When neutral V_{In} in SrPdIn (P31m) (pure-element reservoirs, 27-atom supercell) is calculated with MACE-MPA-0 (machine-learned potential), the formation enthalpy is 1.18 eV.
When Sc2Hf2CoIrCu2 (P-4m2) is calculated with r2SCAN (remark: doubtful: it includes the strain energy of another functional's geometry), the ScHfIrCu–ScHfCoCu mixing energy (F-43m endmembers as reference) is 19.05 meV atom⁻¹.
We ran PBEsol on Pd3AgCuAu3In4 (P3m1) and found that its calculated bandgap energy is 0.00 eV.
We ran r2SCAN on neutral H_{i} in MoGa3 (P42/mnm) (32-atom supercell) and found that its maximum host-atom displacement Δr_max is 0.316 Å.
We ran r2SCAN on Au3CuIn (Pmmn) and found that its density of states within about 0.2 eV of the Fermi energy is 0.334 states/eV per atom.
We ran r2SCAN on Al_{Zn} in ZnInSn (F-43m) (substituted fraction x = 1/8) and found that its a-axis length is 6.634 Å, its mean distance between the dopant and its 8 nearest neighbours is 2.896 Å and its ΔV_atom/V_atom is 0.877 %.
When Ni_{Ru} in MgSc3Ru2 (P4/mmm) (substituted fraction x = 1/8) is calculated with r2SCAN, the density of states within about 0.4 eV of the Fermi energy is 0.518 states/eV per atom.
When the (010) surface of NbV2C (Cmcm) (8.8 Å film) is calculated with r2SCAN+D3(BJ)-ATM, the density of states within about 0.2 eV of the Fermi energy is 0.823 states/eV per atom.